* quartz (SiO2) (P3221, #154), O monovacancy, charge +2, atom: O with 3 Si at 1.77 to 1.81 Å, 1.8 Å from the defect: HSE06 ΔSCF on r²SCAN geometries (remark: such values missed their lab check) O 1s core-level shift relative to the perfect crystal 3.62 eV
* low-density non-crystalline InGaZnO4 (mass density 5.53 g/cm³), O atom (neighbours Ga at 1.85 Å (which has 4 O), Zn at 2.03 Å (3 O), In at 2.07 Å (5 O); 3.57 Å from the defect) at an O vacancy holding one H (charge +1; as H on metal; the missing O was bonded to 3 In and 1 Zn; nearest metals In at 1.8 Å, In at 2.5 Å, In at 2.8 Å, In at 2.9 Å and Zn at 3.0 Å): LAK ΔSCF on r²SCAN geometries (remark: not checked against measurements; a learned potential made the glass; without the cell's charged background, about 0.2 eV higher per unit of positive charge) core-electron binding energy shift ΔCEBE of O 1s from the O mean in the defect-free film -0.18 eV
* (110)Si/SiO2 structure, O atom (bonded to 2 Si at 1.62 to 1.64 Å with an angle of 127°; 2.3 Å from the defect's centre; 2.3 Å into the amorphous SiO2 from the interface) at an O vacancy (charge 0; 0.6 Å into the amorphous SiO2 from the interface) in a stack: HSE06 ΔSCF (remark: atoms' shifts narrowly missed their lab check; one small model of the interface) O 1s BE shift (reference: mean peak position inside the amorphous SiO2, defect absent) -0.50 eV
* F-terminated amorphous Al2O3 (7.2 F nm⁻²), O atom (bonded to C) of intact adsorbed CO, 0.90 nm⁻² coverage: HSE06 ΔSCF on r²SCAN+rVV10 geometries (remark: not checked against measurements; one small patch, and a learned potential made the glass; the surface is metastable, as it has a lower form; less sure, as electrons probably drifted into a level that the hole pulls down) O 1s binding energy shift relative to O bonded to C in gas-phase CO 0.46 eV